DFT results

At the r²SCAN+D3(BJ) level, zircon (ZrSiO₄) (under biaxial strain of +4.5% in the (110) plane) shows an energy relative to the unstrained cell of 42.53 meV/atom and a mean in-plane stress, positive in tension of 13.50 GPa.